| crystal | symmetry | system | functional | result | experimental value |
|---|---|---|---|---|---|
| rocksalt ScN(001) slab | - | t_film = 11.3 Å | DFT (PBE) | E_vac − E_CBM 3.5 eV | - |
| t-ZrO2(100) slab | - | t_film = 3.6 Å | DFT (PBE) | E_vac − E_CBM 2.7 eV | ZrO2 (phase not stated): electron affinity = 2.07 eV |
| rhombohedral SbI3 | R-3 | sheet, 2 layers | DFT-LDA | computed smallest valence-to-conduction band gap at the same k-point 2.023 eV | bulk SbI3 (R-3): band gap = 2.3 eV |
| MgZnSnO4 | Pmc21 | - | r2SCAN meta-GGA | computed E_gap 2.2 eV | - |